Calculated properties

The reaction HfCl4 → HfCl3* + Cl* at a full inhibitor layer of (dimethylamino)trimethylsilane (bound by SiMe3(NMe2) + H* → SiC3H9* + C2H7N; 2.5 per nm²) on amorphous HfO2 with 6.7 OH per nm² (1.19 nm² cell, gas at 10 Pa) was studied in transition-state theory on rev-vdW-DF2//r2SCAN+rVV10 (remark: not checked against measurements; a higher saddle may lie on the way; from a constrained structure, not a true saddle; one patch of a glass that a learned potential made; with estimated vibrations), where its Arrhenius activation energy of the reaction from the adsorbed state (250 °C) equals 0.42 eV, its log10 of the rate constant of the reaction from the adsorbed state in s⁻¹ (250 °C) equals 9.4, its log10 of the reverse rate constant in s⁻¹ (250 °C) equals 8.5 and its log10 of the forward rate per site in s⁻¹, ignoring the reverse reaction (250 °C) equals 2.2.
Within transition-state theory on optB88-vdW//r2SCAN+rVV10, the reaction Ru(tmm)(CO)3 → Ru(tmm)(CO)2* + CO (Ru(tmm)(CO)3 = tricarbonyl(trimethylenemethane)ruthenium) at a full inhibitor layer of 3-hexyne (bound by hexyne + H* → C6H11*; 2.7 per nm²) on amorphous MoO3 with 4.1 OH per nm² (a model of molybdenum's native oxide) (1.46 nm² cell, gas at 10 Pa) (remark: not checked against measurements; an unconfirmed saddle; one patch of a glass that a learned potential made; with estimated vibrations) is found to have a Arrhenius activation energy of the reaction from the adsorbed state (250 °C) of 1.83 eV, a log10 of the rate constant of the reaction from the adsorbed state in s⁻¹ (250 °C) of -4.2, a log10 of the reverse rate constant in s⁻¹ (250 °C) of 10.5 and a log10 of the reaction probability per collision (250 °C) of -16.0.
Within transition-state theory on HSE06-D3(BJ)//r2SCAN+rVV10, the reaction O-H* + Ru(EtCp)(dmpd) → O-Ru(EtCp)* + Hdmpd (Ru(EtCp)(dmpd) = (2,4-dimethylpentadienyl)(ethylcyclopentadienyl)ruthenium) on amorphous SiO$_2$ surface with an OH density of 4.1 nm⁻² (1.45 nm² cell, gas at 10 Pa) (remark: r2SCAN+rVV10 missed its lab check on sticking probabilities; an approximate top, which may be no true saddle; one patch of a glass that a learned potential made; the slab has a lower form) is found to have a Arrhenius activation energy of the reaction from the adsorbed state (250 °C) of 0.66 eV, a log10 of the rate constant of the reaction from the adsorbed state in s⁻¹ (250 °C) of 6.4, a log10 of the reverse rate constant in s⁻¹ (250 °C) of 10.8 and a log10 of the forward rate per site in s⁻¹, ignoring the reverse reaction (250 °C) of 3.7.
The reaction HfCl4 → HfCl3* + Cl* at a full inhibitor layer of pyridine (bound by pyridine → C5H4N* + ½ H2; 4.7 per nm²), less one molecule per cell, on Cu (111), bare (1.48 nm² cell, gas at 10 Pa) was studied in transition-state theory on optB88-vdW//r2SCAN+rVV10 (remark: not checked against measurements; from a constrained structure, not a true saddle; the inhibitors move aside, over an unknown barrier; the top may be a constrained point on the way into the layer; with estimated vibrations), where its Arrhenius activation energy of the reaction from the adsorbed state (250 °C) equals 0.19 eV, its log10 of the rate constant of the reaction from the adsorbed state in s⁻¹ (250 °C) equals 11.7 and its log10 of the forward rate per site in s⁻¹, ignoring the reverse reaction (250 °C) equals 4.0.
The reaction [C4H9S]* + HfCl4 → Cl* + [C4H9S]HfCl3 at a full inhibitor layer of butanethiol (bound by BuSH + OH* → C4H9S* + H2O; 5.6 per nm²) on Cu$_2$O(100) with a bridging OH density of 5.6 nm⁻², as a model of the native oxide on Cu (1.43 nm² cell, gas at 10 Pa) was studied in transition-state theory on rev-vdW-DF2//r2SCAN+rVV10 (remark: not checked against measurements; from a constrained structure, not a true saddle; with estimated vibrations), where its Arrhenius activation energy of the reaction from the adsorbed state (250 °C) equals 3.96 eV, its log10 of the rate constant of the reaction from the adsorbed state in s⁻¹ (250 °C) equals -25.6 and its log10 of the reaction probability per collision (250 °C) equals -40.5.
Within transition-state theory on r2SCAN+rVV10, the reaction Hf(OtBu)4 → C16H35HfO4* + H* (by C-H scission; Hf(OtBu)4 = tetrakis(tert-butoxo)hafnium) at a full inhibitor layer of ethanol (bound by EtOH → C2H5O* + ½ H2; 6.7 per nm²) on W (110), bare (1.48 nm² cell, gas at 10 Pa) (remark: not checked against measurements; an unconfirmed saddle; with estimated vibrations) is found to have a Arrhenius activation energy of the reaction from the adsorbed state (250 °C) of 2.36 eV, a log10 of the prefactor of the reaction from the adsorbed state in s⁻¹ (250 °C) of 9.7, a log10 of the rate constant of the reaction from the adsorbed state in s⁻¹ (250 °C) of -13.0 and a log10 of the reaction probability per collision (250 °C) of -27.3.
Within transition-state theory on rev-vdW-DF2//r2SCAN+rVV10, the reaction Si-H* + MoCl5 → Si-MoCl4* + HCl on H-capped silicon (100)-(2×1) surface, one H on each atom of the dimers (1.18 nm² cell, gas at 10 Pa) (remark: this method missed its lab check on sticking probabilities; with estimated vibrations) is found to have a Arrhenius activation energy of the reaction from the adsorbed state (250 °C) of 0.69 eV, a log10 of the rate constant of the reaction from the adsorbed state in s⁻¹ (250 °C) of 5.7, a log10 of the reverse rate constant in s⁻¹ (250 °C) of 8.5 and a log10 of the reaction probability per collision (250 °C) of -4.9.
The reaction N-H* + Hf(MeCp)2Me(OMe) → N-Hf(MeCp)2(OMe)* + CH4 (Hf(MeCp)2Me(OMe) = methoxo(methyl)bis(methylcyclopentadienyl)hafnium) at a full inhibitor layer of butanal (bound by butanal → C4H8O*; 0.9 per nm²) on NH$_2$/NH-terminated amorphous Si$_3$N$_4$ (4.3 NH$_2$/nm², 4.3 NH/nm²) (1.16 nm² cell, gas at 10 Pa) was studied in transition-state theory on rev-vdW-DF2//r2SCAN+rVV10 (remark: not checked against measurements; its edge-sharing tetrahedra may be unusually reactive; one patch of a glass that a learned potential made; the slab has a lower form; with estimated vibrations), where its Arrhenius activation energy of the reaction from the adsorbed state (250 °C) equals 1.00 eV, its log10 of the rate constant of the reaction from the adsorbed state in s⁻¹ (250 °C) equals 1.3, its log10 of the reverse rate constant in s⁻¹ (250 °C) equals -3.1 and its log10 of the reaction probability per collision (250 °C) equals -9.1.
The reaction Zr(NMe2)4 → C8H23N4Zr* + H* (by C-H scission, on the surface's metal atoms; Zr(NMe2)4 = tetrakis(dimethylamido)zirconium) at a full inhibitor layer of butanethiol (bound by BuSH → C4H9S* + ½ H2; 5.6 per nm²) on clean TiN(100) (1.78 nm² cell, gas at 10 Pa) was studied in transition-state theory on r2SCAN+rVV10 (remark: not checked against measurements; from a constrained structure, not a true saddle; the inhibitors move aside, over an unknown barrier; the reference layer relaxed to a lower form; with estimated vibrations), where its Arrhenius activation energy of the reaction from the adsorbed state (250 °C) equals 4.61 eV, its log10 of the prefactor of the reaction from the adsorbed state in s⁻¹ (250 °C) equals 7.4, its log10 of the rate constant of the reaction from the adsorbed state in s⁻¹ (250 °C) equals -37.0 and its log10 of the reaction probability per collision (250 °C) equals -51.7.
Within transition-state theory on HSE06-D3(BJ)//r2SCAN+rVV10, the reaction C6H11O* + H2 → C6H12O + H* at a full inhibitor layer of 3-hexyne (bound by hexyne + H* → C6H11*; 3.0 per nm²) on hydroxylated m-ZrO$_2$(-111) with 4.5 bridging OH/nm² (1.33 nm² cell, gas at 10 Pa) (remark: r2SCAN+rVV10 missed its lab check on layers' densities and losses; a higher saddle may lie on the way) is found to have a Arrhenius activation energy of the reaction from the adsorbed state (250 °C) of 1.22 eV, a log10 of the rate constant of the reaction from the adsorbed state in s⁻¹ (250 °C) of -0.3, a log10 of the reverse rate constant in s⁻¹ (250 °C) of 11.7 and a log10 of the reaction probability per collision (250 °C) of -16.4.
Within transition-state theory on r2SCAN+rVV10, the reaction [C2H4O]H* + MoCl5 → [C2H4O]MoCl4* + HCl at a full inhibitor layer of ethanol (bound by EtOH → C2H5O* + ½ H2; 4.2 per nm²) on Pt (111), bare (1.67 nm² cell, gas at 10 Pa) (remark: not checked against measurements; the reference layer relaxed to a lower form; with estimated vibrations) is found to have a Arrhenius activation energy of the reaction from the adsorbed state (400 °C) of 1.16 eV, a log10 of the prefactor of the reaction from the adsorbed state in s⁻¹ (400 °C) of 13.2, a log10 of the rate constant of the reaction from the adsorbed state in s⁻¹ (400 °C) of 4.5 and a log10 of the reaction probability per collision (400 °C) of -3.0.
The reaction HfCl4 → HfCl3* + Cl* at a full inhibitor layer of (dimethylamino)trimethylsilane (bound by SiMe3(NMe2) → SiC5H14N* + ½ H2; 0.9 per nm²) on bare NiSi(010), in the setting Pnma, whose b is the shortest axis (1.13 nm² cell, gas at 10 Pa) was studied in transition-state theory on rev-vdW-DF2//r2SCAN+rVV10 (remark: not checked against measurements; the slab has a lower form; with estimated vibrations), where its Arrhenius activation energy of the reaction from the adsorbed state (250 °C) equals 0.52 eV, its log10 of the rate constant of the reaction from the adsorbed state in s⁻¹ (250 °C) equals 8.1, its log10 of the reverse rate constant in s⁻¹ (250 °C) equals 8.6 and its log10 of the forward rate per site in s⁻¹, ignoring the reverse reaction (250 °C) equals 4.1.
Within transition-state theory on HSE06-D3(BJ)//r2SCAN+rVV10, the reaction Ru(tmm)(CO)3 → Ru(tmm)(CO)2* + CO (Ru(tmm)(CO)3 = tricarbonyl(trimethylenemethane)ruthenium) at a full inhibitor layer of acetylacetone (enol) (bound by Hacac + OH* → C5H7O2* + H2O; 3.1 per nm²) on amorphous Ta$_2$O$_5$ surface with an OH density of 4.7 nm⁻² (1.27 nm² cell, gas at 10 Pa) (remark: not checked against measurements; an unconfirmed saddle; one patch of a glass that a learned potential made; the slab has a lower form; with estimated vibrations) is found to have a Arrhenius activation energy of the reaction from the adsorbed state (250 °C) of 2.02 eV, a log10 of the rate constant of the reaction from the adsorbed state in s⁻¹ (250 °C) of -6.6, a log10 of the reverse rate constant in s⁻¹ (250 °C) of 8.0 and a log10 of the reaction probability per collision (250 °C) of -18.2.
The reaction MoO2Cl2 → MoOCl2* + O* at a full inhibitor layer of 3-hexyne (bound by hexyne → C6H9* + H*; 2.6 per nm²) on bare C54-TiSi$_2$(001) slab (1.57 nm² cell, gas at 10 Pa) was studied in transition-state theory on optB88-vdW//r2SCAN+rVV10 (remark: not checked against measurements; from a constrained structure, not a true saddle; its electronic state is in doubt; the slab has a lower form; with estimated vibrations), where its Arrhenius activation energy of the reaction from the adsorbed state (400 °C) equals 0.98 eV, its log10 of the rate constant of the reaction from the adsorbed state in s⁻¹ (400 °C) equals 5.9, its log10 of the reverse rate constant in s⁻¹ (400 °C) equals 11.5 and its log10 of the forward rate per site in s⁻¹, ignoring the reverse reaction (400 °C) equals 4.2.
Within transition-state theory on rev-vdW-DF2//r2SCAN+rVV10, the reaction O-H* + butanal → O-(butanal·H)* on amorphous TiO$_2$ surface with an OH density of 4.1 nm⁻² (1.46 nm² cell, gas at 10 Pa) (remark: this method missed its lab check on sticking probabilities; one patch of a glass that a learned potential made) is found to have a Arrhenius activation energy of the reaction from the adsorbed state (250 °C) of 0.50 eV, a log10 of the rate constant of the reaction from the adsorbed state in s⁻¹ (250 °C) of 7.1, a log10 of the reverse rate constant in s⁻¹ (250 °C) of 10.6 and a log10 of the forward rate per site in s⁻¹, ignoring the reverse reaction (250 °C) of 2.6.
Within transition-state theory on optB88-vdW//r2SCAN+rVV10, the reaction [C6H5N]H* + MoCp2H2 → [C6H5N]MoH(C5H5)2* + H2 (MoCp2H2 = bis(cyclopentadienyl)dihydridomolybdenum) at a full inhibitor layer of aniline (bound by aniline + OH* → C6H6N* + H2O; 4.5 per nm²) on amorphous Al2O3 with 7.2 OH per nm² (1.11 nm² cell, gas at 10 Pa) (remark: not checked against measurements; from a constrained structure, not a true saddle; one patch of a glass that a learned potential made; the slab has a lower form; with estimated vibrations) is found to have a Arrhenius activation energy of the reaction from the adsorbed state (250 °C) of 6.12 eV, a log10 of the rate constant of the reaction from the adsorbed state in s⁻¹ (250 °C) of -46.7 and a log10 of the reaction probability per collision (250 °C) of -58.6.
Within transition-state theory on rev-vdW-DF2//r2SCAN+rVV10, the reaction Ta(NtBu)(NMe2)3 → C10H26N4Ta* + H* (by C-H scission; Ta(NtBu)(NMe2)3 = (tert-butylimido)tris(dimethylamido)tantalum) on Mo (110), bare (1.12 nm² cell, gas at 10 Pa) (remark: this method missed its lab check on sticking probabilities; crowded by its periodic images; with estimated vibrations) is found to have a Arrhenius activation energy of the reaction from the adsorbed state (250 °C) of 0.59 eV, a log10 of the rate constant of the reaction from the adsorbed state in s⁻¹ (250 °C) of 7.6, a log10 of the reverse rate constant in s⁻¹ (250 °C) of -0.4 and a log10 of the reaction probability per collision (250 °C) of 0.0.
The reaction MoCl5 → MoCl4* + Cl* on Ru (0001), bare (1.01 nm² cell, gas at 10 Pa) was studied in transition-state theory on r2SCAN+rVV10 (remark: this method missed its lab check on sticking probabilities), where its Arrhenius activation energy of the reaction from the adsorbed state (250 °C) equals 0.14 eV, its log10 of the prefactor of the reaction from the adsorbed state in s⁻¹ (250 °C) equals 12.7, its log10 of the rate constant of the reaction from the adsorbed state in s⁻¹ (250 °C) equals 11.4, its log10 of the reverse rate constant in s⁻¹ (250 °C) equals 3.4 and its log10 of the reaction probability per collision (250 °C) equals 0.0.
Within transition-state theory on HSE06-D3(BJ)//r2SCAN+rVV10, the reaction O-H* + Ru(acac)2(CO)2 → O-Ru(acac)(CO)2* + Hacac (Ru(acac)2(CO)2 = bis(acetylacetonato)dicarbonylruthenium) on amorphous WO$_3$ with 4.1 OH/nm² (model of the native oxide on W) (1.46 nm² cell, gas at 10 Pa) (remark: r2SCAN+rVV10 missed its lab check on sticking probabilities; a higher saddle may lie on the way; one patch of a glass that a learned potential made; the saddle covers only part of the step) is found to have a Arrhenius activation energy of the reaction from the adsorbed state (250 °C) of 0.57 eV, a log10 of the rate constant of the reaction from the adsorbed state in s⁻¹ (250 °C) of 7.9, a log10 of the reverse rate constant in s⁻¹ (250 °C) of 8.9 and a log10 of the reaction probability per collision (250 °C) of -1.3.